DFT results

Crystal & Symmetry & Case & Method & Calculated lowest direct bandgap [eV] \\
\hline
HfSnS$_2$Se$_2$ & P3m1 & at p = 2 GPa & r²SCAN & 1.586 \\